Zr2S (space group P63/mmc, No. 194) by OFR2 -> density of states within about 0.2 eV of the Fermi level 0.417 states/eV per atom
In3Zn2Sn (space group P4/mmm, No. 123) by optB86b-vdW -> density of states within about 0.2 eV of the Fermi level 0.429 states/eV per atom
Zr2VSi2Ge (space group Cmmm) by N12 -> density of states within about 0.2 eV of the Fermi level 0.802 states/eV per atom, spin polarisation near the Fermi level 13.95 %, largest spin moment on one atom 0.445 μB
Er2BiTe (space group R-3m) by PBEsol+SOC -> density of states within about 0.2 eV of the Fermi level 3.825 states/eV per atom, largest spin moment on one atom 2.286 μB, largest orbital moment on one atom, in size 3.629 μB
Sn3SiGe4 (space group Cm), +3% uniaxial strain along [001] by vdW-DF3-opt2 -> density of states within about 0.2 eV of the Fermi level 0.115 states/eV per atom
TiMoSe2Te2 (space group P-6m2) by rVV10+SOC -> density of states within about 0.2 eV of the Fermi level 0.420 states/eV per atom
CrB-type NbB (space group Cmcm, No. 63) by rSCAN -> density of states within about 0.2 eV of the Fermi level 0.233 states/eV per atom, mean Fermi velocity 6.080 10⁵ m/s
Ca2RhPdGa (space group Imm2, No. 44) by r2SCAN+SOC -> density of states within about 0.2 eV of the Fermi level 0.416 states/eV per atom
YPd4CuGa2 (space group P4/mmm, No. 123) by AM05 -> density of states within about 0.2 eV of the Fermi level 0.538 states/eV per atom
Ir2ZnAl (space group P4/mmm, No. 123) by HSE06 -> density of states within about 0.2 eV of the Fermi level 0.184 states/eV per atom, mean Fermi velocity 11.37 10⁵ m/s, shear modulus (Hill average) 127.7 GPa, Young's modulus (Hill average) 325.3 GPa, elastic constant C11 400.5 GPa, elastic constant C12 161.5 GPa
Y2Cu2In (space group Immm, No. 71), with the lattice vectors of Y2Ir2In by HISS -> density of states within about 0.2 eV of the Fermi level 0.536 states/eV per atom
ReTiMoS6 (space group P3m1) by LDA+SOC -> density of states within about 0.2 eV of the Fermi level 0.495 states/eV per atom, largest spin moment on one atom 0.002 μB
CaPdAgZn (space group R3m, No. 160) by r2SCAN+SOC -> density of states within about 0.2 eV of the Fermi level 0.368 states/eV per atom, mean Fermi velocity 8.601 10⁵ m/s
CuAl4 (space group R-3m, No. 166), with the lattice vectors of AgAl4 by HSE06 -> density of states within about 0.2 eV of the Fermi level 0.317 states/eV per atom
YMn2Ga2C (space group P4/mmm, No. 123), -1% uniaxial strain parallel to [100] by OFR2 -> density of states within about 0.2 eV of the Fermi level 0.563 states/eV per atom, spin polarisation near the Fermi level 23.08 %, largest spin moment on one atom 2.701 μB
YZrPSe (space group R3m, No. 160) by PBEsol -> density of states within about 0.2 eV of the Fermi level 0.305 states/eV per atom, mean Fermi velocity 3.382 10⁵ m/s, shear modulus (Hill average) 57.28 GPa, Young's modulus (Hill average) 145.3 GPa, elastic constant C11 159.6 GPa, elastic constant C12 63.63 GPa